Simulation summary

1. FePt6Cu (P4/mmm), Ru_Fe defect, on 1 of 4 sublattice sites: PBEsol substitution energy 0.9 eV
2. ordered PbS0.2Te0.8 (C2/m), Na_Pb defect (next to 6 Te), on 1 of 15 sublattice sites: PET-MAD-S 1.6 (machine-learned potential) substitution energy -1.2 eV
3. IrGe4 (P3121), Fe substituting for Ir, 1 in 6: PET-OMat-S (machine-learned potential) substitution energy 0.9 eV
4. Co2Pt5Ni5 (C2/m), Ga substituting for Pt (next to 8 Ni and 4 Pt), 1 in 15: r²SCAN substitution energy -1.1 eV
5. Ga4Al2P3As3 (P-4m2), Si substituting for Ga (site 1 of 2), 1 in 16: r²SCAN+D3(BJ) (remark: doubtful: it includes the strain energy of another functional's geometry) substitution energy 1.6 eV
6. LaY2Ir7Cu2 (C2/m), Ca_Y defect, on 1 of 6 sublattice sites: PBEsol substitution energy 1.1 eV
7. α-TeO2, P_Te defect, on 1 of 8 sublattice sites: r²SCAN+rVV10 (remark: doubtful: it includes the strain energy of another functional's geometry) substitution energy -2.0 eV
8. L12 TiPd3, Co_Ti defect, on 1 of 8 sublattice sites: PBEsol substitution energy 2.7 eV
9. Ba3Pd7Ag2 (C2/m), In substituting for Ag, 1 in 6: PET-OMAD-S (machine-learned potential) substitution energy -1.0 eV
10. orthorhombic SiS2, Cu_Si defect, on 1 of 12 sublattice sites: LDA (remark: doubtful: it includes the strain energy of another functional's geometry) substitution energy 3.9 eV
11. Ba2F2BrI (P4mm), S substituting for Br, 1 in 4: PBEsol substitution energy 2.9 eV
12. orthorhombic AgCNS, Ti_Ag defect, on 1 of 8 sublattice sites: r²SCAN (remark: doubtful: it includes the strain energy of another functional's geometry) substitution energy -0.5 eV
13. 1T-TiS2 (P-3m1), Br substituting for S, 1 in 18: r²SCAN+D3(BJ) substitution energy -0.3 eV
14. WAl4 (P1), Bi substituting for W (11-fold site), 1 in 6: r²SCAN substitution energy 3.7 eV
15. Ta4N5 (I4/m), B substituting for N (5-fold site), 1 in 20: MACE-MPA-0 (machine-learned potential) substitution energy 1.1 eV
16. Cu2HgSnTe4 (I-42m), S_Te defect, on 1 of 16 sublattice sites: HSE06 substitution energy 0.0 eV